DFT results

At the r2SCANh level, AuSi31 (Cm) shows a computed VBM–CBM gap of 0.00 eV.

According to hybrid DFT (HSE06), monoclinic LaBi3Se6 (P21/m) has a computed VBM–CBM gap of 1.44 eV.

At the hybrid DFT (HSE06) level, rhombohedral BaSr2(PO4)2 (R-3m) shows a computed VBM–CBM gap of 7.37 eV.

At the DFT (r2SCAN) level, hexagonal Zr3Ru3SiP2 (P-62m) shows a computed VBM–CBM gap of 0.00 eV.

At the DFT (r2SCAN) level, monoclinic Ba2Y2Zn8O13 (Cm) shows a computed VBM–CBM gap of 2.08 eV.

At the r2SCAN+rVV10 level, triclinic Bi3TeS6 (P-1) shows a computed VBM–CBM gap of 0.72 eV.

At the DFT (r2SCAN) level, trigonal HfFe3 (P3m1) shows a computed VBM–CBM gap of 0.00 eV.

According to PBE0, NaSrHf7O16 (P1) has a computed VBM–CBM gap of 2.60 eV.

Measurements on Ag0.5In0.5ZnS2 (alloy) find an optical gap of 1.95 eV (solid solution of ZnS and AgInS2). According to G0W0 with spin-orbit coupling, tetragonal AgZn2InS4 (I-42m) has a computed VBM–CBM gap of 2.30 eV.

According to G0W0 with spin-orbit coupling, orthorhombic LiGe3P3 (Pbam) has a computed VBM–CBM gap of 1.60 eV.

According to hybrid DFT (HSE06), brannerite-type MgV2O6 (C2/m) has a computed VBM–CBM gap of 4.06 eV.

According to DFT (r2SCAN), tetragonal Y16Hf4N20Br (P-4) (spin-restricted) has a computed VBM–CBM gap of 0.00 eV.

According to HSE06+D3, orthorhombic Cd4SeS3 (Pmn21) has a computed VBM–CBM gap of 2.10 eV.

At the hybrid DFT (HSE06) level, orthorhombic Ba4GaTaO8 (Cmmm) shows a computed VBM–CBM gap of 4.84 eV.

At the hybrid DFT (HSE06) level, trigonal Ge2Sb2Se5 (P-3m1) shows a computed VBM–CBM gap of 0.51 eV.

At the DFT (r2SCAN) level, YCu2P2 (P-3m1) shows a computed VBM–CBM gap of 0.00 eV.